Computed values

Within r2SCAN+rVV10, HfO<sub>2</sub>:(In,Ta) in the polar Pca2₁ phase, on 12.5% and 12.5% of cation sites respectively (zero stress, one Hf<sub>24</sub>In<sub>4</sub>Ta<sub>4</sub>O<sub>64</sub> special quasirandom structure (SQS)) is found to have a mean static dielectric constant at fixed strain of 21.9, a clamped static relative permittivity along a (long axis) of 19.6, an ε<sub>22</sub>^S (static) of 23.7 and a static dielectric tensor component ε<sub>33</sub> at fixed strain, with 3 along the polar axis c of 22.4. rutile TiO<sub>2</sub> with 1 Ti replaced by Mg and 1 oxygen vacancy in a supercell of 8 formula units (most stable configuration found, (110)-oriented film coherently strained on MoO<sub>2</sub>, P1 symmetry, axes of the ideal rutile cell with a ≤ b, monodomain, 0 K, fixed strain) was studied in r2SCAN+rVV10 with PBEsol's Born charges and ε∞ (remark: this method missed its lab check; for one orientation of the dopants; the cell is polar, so this may be a frozen ferroelectric's response; undoped rutile TiO2 comes out much too soft), where its avg. static dielectric constant κ equals 42.2, its out-of-plane static dielectric constant equals 38.3, its static dielectric tensor component ε<sub>aa</sub> equals 36.5, its static dielectric tensor component ε<sub>bb</sub> equals 38.2 and its c-axis static κ equals 51.9. polar orthorhombic (Pca21) HfO<sub>2</sub> with Te on 6.25% of the cation sites (zero stress, one Hf<sub>30</sub>Te<sub>2</sub>O<sub>64</sub> special quasirandom structure (SQS)) was studied in DFT (r2SCAN), where its mean static dielectric constant at fixed strain equals 22.9, its clamped static relative permittivity along a (long axis) equals 21.1, its ε<sub>22</sub>^S (static) equals 24.9 and its static dielectric tensor component ε<sub>33</sub> at fixed strain, with 3 along the polar axis c equals 22.7. perovskite SrTiO3 ((001) film clamped to the lattice of SrNbO3, space group Ima2, pseudocubic axes a ≤ b, single domain at 0 K and fixed strain) was studied in DFT (PBEsol) (remark: the same calculation in r2SCAN+rVV10 missed its lab check; the cell is polar, so this may be a frozen ferroelectric's response; omits the quantum motion that keeps real SrTiO3 non-polar), where its avg. static dielectric constant κ equals 54.4, its out-of-plane static dielectric constant equals 69.7, its static dielectric tensor component ε<sub>aa</sub> equals 46.7, its static dielectric tensor component ε<sub>bb</sub> equals 46.7 and its c-axis static κ equals 69.7. Within DFT (r2SCAN), Sr-doped, O-deficient tetragonal Hf<sub>0.5</sub>Zr<sub>0.5</sub>O<sub>2</sub> (P42/nmc) with Sr on 6.25% of cation sites and compensating vacancies on 3.12% of O sites (in-plane lattice fixed to the polar phase's (111) plane at +2% biaxial strain, most stable orientation of this phase, one Hf<sub>15</sub>Zr<sub>15</sub>Sr<sub>2</sub>O<sub>62</sub> special quasirandom structure) (remark: the same calculation in r2SCAN+rVV10 missed its lab check; the tetragonal cell is distorted, and is tetragonal only on average) is found to have a mean static dielectric constant at fixed strain of 33.2, a static ε<sub>zz</sub> at fixed strain, z along the film normal and the fourfold axis at about 55° to z of 25.1, a smallest principal component of the clamped static dielectric tensor of 23.1, an intermediate principal static dielectric constant at constant strain of 26.8 and a highest principal static k value at fixed strain of 49.6. polar orthorhombic HfO<sub>2</sub> (S.G. 29, Pca21), 3.12% O site vacancies, uncompensated ((001)-oriented film, 0% biaxial strain, Hf<sub>32</sub>O<sub>62</sub> supercell) was studied in DFT (r2SCAN) (remark: not checked against measurements), where its mean static dielectric constant at fixed strain equals 21.8, its static dielectric constant normal to the film at fixed strain equals 22.1, its mean high-frequency relative permittivity equals 5.05, its clamped static relative permittivity along a (long axis) equals 19.6, its ε<sub>22</sub>^S (static) equals 23.8 and its static dielectric tensor component ε<sub>33</sub> at fixed strain, with 3 along the polar axis c equals 22.1. Within DFT (LDA), polar Pca2₁ ZrO<sub>2</sub> containing Sr on 3.12% of cation sites together with compensating O-site vacancies on 1.56% of O sites (zero stress, one Zr<sub>31</sub>SrO<sub>63</sub> special quasirandom structure (SQS)) is found to have a mean static dielectric constant at fixed strain of 24.8, a clamped static relative permittivity along a (long axis) of 21.4, an ε<sub>22</sub>^S (static) of 26.2 and a static dielectric tensor component ε<sub>33</sub> at fixed strain, with 3 along the polar axis c of 26.8. Within DFT (LDA), polar Pca2₁ Hf<sub>0.5</sub>Zr<sub>0.5</sub>O<sub>2</sub> containing Ba on 3.12% of cation sites together with compensating O-site vacancies on 1.56% of O sites (film orientation (001), +1% biaxial strain, Zr<sub>16</sub>Hf<sub>15</sub>BaO<sub>63</sub> simulation cell, one quasi-random structure) (remark: not checked against measurements) is found to have a mean static dielectric constant at fixed strain of 24.1, a static dielectric constant normal to the film at fixed strain of 24.9, a mean high-frequency relative permittivity of 5.31, a clamped static relative permittivity along a (long axis) of 21.4, an ε<sub>22</sub>^S (static) of 26.1 and a static dielectric tensor component ε<sub>33</sub> at fixed strain, with 3 along the polar axis c of 24.9. Within DFT (LDA), Hf<sub>0.5</sub>Zr<sub>0.5</sub>O<sub>2</sub>, polar orthorhombic phase (Pca21) (film orientation (101), +1% biaxial strain, Hf<sub>16</sub>Zr<sub>16</sub>O<sub>64</sub> simulation cell, one quasi-random structure) (remark: not checked against measurements) is found to have a mean static dielectric constant at fixed strain of 23.6, a static dielectric constant normal to the film at fixed strain of 21.9, a mean high-frequency relative permittivity of 5.33, a clamped static relative permittivity along a (long axis) of 20.5, an ε<sub>22</sub>^S (static) of 26.6 and a static dielectric tensor component ε<sub>33</sub> at fixed strain, with 3 along the polar axis c of 23.8. tetragonal (P42/nmc) ZrO<sub>2</sub> co-doped with 3.12 at.% Ca and 3.12 at.% Mo (cation basis) (zero stress, one Zr<sub>30</sub>CaMoO<sub>64</sub> special quasirandom structure (SQS)) was studied in DFT (LDA) (remark: the same calculation in r2SCAN+rVV10 missed its lab check), where its mean static dielectric constant at fixed strain equals 36.5, its smallest principal component of the clamped static dielectric tensor equals 24.0, its intermediate principal static dielectric constant at constant strain equals 40.0 and its highest principal static k value at fixed strain equals 45.5. polar orthorhombic (Pca21) Hf0.5Zr0.5O2 with Sc on 6.25% of the cation sites and compensating vacancies on 1.56% of the O sites ((001) film at -1% biaxial strain, one quasi-random Hf15Zr15Sc2O63 cell) was studied in r2SCAN+rVV10 (remark: not checked against measurements), where its mean static dielectric constant at fixed strain equals 21.9, its static dielectric constant normal to the film at fixed strain equals 23.9, its mean high-frequency relative permittivity equals 4.85, its clamped static relative permittivity along a (long axis) equals 19.1, its ε<sub>22</sub>^S (static) equals 22.7 and its static dielectric tensor component ε<sub>33</sub> at fixed strain, with 3 along the polar axis c equals 23.9. Within r2SCAN+rVV10, tetragonal (P42/nmc) Hf<sub>0.5</sub>Zr<sub>0.5</sub>O<sub>2</sub> doped with 12.5 at.% Ce (cation basis) (in-plane lattice fixed to the polar phase's (001) plane at -2% biaxial strain, most stable orientation of this phase, one Hf<sub>14</sub>Zr<sub>14</sub>Ce<sub>4</sub>O<sub>64</sub> special quasirandom structure) (remark: this method missed its lab check) is found to have a mean static dielectric constant at fixed strain of 51.8, a static dielectric constant ε<sub>33</sub> along the film normal (fixed strain, 4-fold axis along the normal) of 20.6, a smallest principal component of the clamped static dielectric tensor of 20.6, an intermediate principal static dielectric constant at constant strain of 57.1 and a highest principal static k value at fixed strain of 77.8.